{"formula": "Ga3CoCa3Ge2", "sg": "#189", "xc": "r2SCAN meta-GGA", "EFG Vzz (Ca) [×10²¹ V/m²]": -1.34, "η of the EFG at Ca": 0.95, "Ca quadrupolar coupling constant CQ (absolute value) [MHz]": 1.32, "highest Ca NQR frequency [MHz]": 0.255, "EFG Vzz (Co) [×10²¹ V/m²]": 9.01, "η of the EFG at Co": 0.63}
{"formula": "SnAuBa2Se5", "sg": "#36", "xc": "r2SCAN+rVV10", "EFG Vzz (Au) [×10²¹ V/m²]": 27.7, "η of the EFG at Au": 0.99, "Au quadrupolar coupling constant CQ (absolute value) [MHz]": 366, "highest Au NQR frequency [MHz]": 211}
{"formula": "Zn4La5Ca", "sg": "#123", "xc": "r2SCAN meta-GGA", "EFG Vzz (Ca) [×10²¹ V/m²]": 0.80, "η of the EFG at Ca": 0.00, "Ca quadrupolar coupling constant CQ (absolute value) [MHz]": 0.791, "highest Ca NQR frequency [MHz]": 0.170}
{"formula": "HgBe2In2Cl6", "sg": "P-1", "xc": "r2SCAN+rVV10", "EFG Vzz (In) [×10²¹ V/m²]": -5.47}
{"formula": "PtMg2Si2", "sg": "#127", "xc": "r2SCAN meta-GGA", "EFG Vzz (Mg) [×10²¹ V/m²]": -0.65, "EFG Vzz (Pt) [×10²¹ V/m²]": 21.7, "η of the EFG at Pt": 0.00}
{"formula": "AlIr2Mn2Ti2Si", "sg": "#115", "xc": "r2SCAN meta-GGA", "EFG Vzz (Si) [×10²¹ V/m²]": -0.19, "η of the EFG at Si": 0.06}
{"formula": "Ga5Au2Ca", "sg": "#12", "xc": "r2SCAN meta-GGA", "EFG Vzz (Au) [×10²¹ V/m²]": 11.7, "η of the EFG at Au": 0.37}
{"formula": "CdHgTe2", "sg": "#115", "xc": "r2SCAN+rVV10", "EFG Vzz (Hg) [×10²¹ V/m²]": -0.26, "η of the EFG at Hg": 0.00, "Hg quadrupolar coupling constant CQ (absolute value) [MHz]": 2.41, "highest Hg NQR frequency [MHz]": 1.21}
{"formula": "IrMoV6", "sg": "#38", "xc": "r2SCAN meta-GGA", "EFG Vzz (Ir) [×10²¹ V/m²]": 1.92, "η of the EFG at Ir": 0.66}
{"formula": "HgSiPH", "sg": "#156", "xc": "r2SCAN+rVV10", "EFG Vzz (Hg) [×10²¹ V/m²]": 5.53, "η of the EFG at Hg": 0.00, "Hg quadrupolar coupling constant CQ (absolute value) [MHz]": 51.7, "highest Hg NQR frequency [MHz]": 25.9}
{"formula": "Os2KCs3O8", "sg": "#164", "xc": "r2SCAN meta-GGA", "EFG Vzz (Os) [×10²¹ V/m²]": -1.62, "η of the EFG at Os": 0.01}
{"formula": "Ga2Au2YSr", "sg": "#164", "xc": "r2SCAN meta-GGA", "EFG Vzz (Au) [×10²¹ V/m²]": 34.2, "η of the EFG at Au": 0.00, "Au quadrupolar coupling constant CQ (absolute value) [MHz]": 452, "highest Au NQR frequency [MHz]": 226}